First-principles data

When Rb3NaOs2O8 (#164) is calculated with DFT-r2SCAN, the effective mass of electrons is 8.80 m0.
When CrTeS4 (#10) is calculated with r²SCAN+rVV10, the ⟨V_Bader⟩(Cr) is 9.6 Å³, the ⟨V_Bader⟩(Te) is 17.8 Å³ and the ⟨V_Bader⟩(S) is 24.8 Å³.
When Ba3TiTa4O15 (#127) is calculated with DFT-r2SCAN, the atomic volume is 13.6 A^3/atom.
We ran DFT-r2SCAN on Ag4Au5 (#139) and found that its plasma frequency is 7.28 eV, its RMS Fermi velocity is 11.9 ×10⁵ m/s, its ρ·λ is 11.6 ×10⁻¹⁶ Ω m², its smallest intraband plasma frequency is 7.27 eV, its maximum plasma energy ħω_p is 7.31 eV and its resistivity × MFP along the best axis is 11.4 ×10⁻¹⁶ Ω m².